Simulation summary

tetragonal HfO4Si in I41/amd
functional: r²SCAN
clamped-ion permittivity ε∞ computed with the r2SCAN functional: 3.70
experiment: HfO4Si (phase not stated): electronic permittivity = 3.8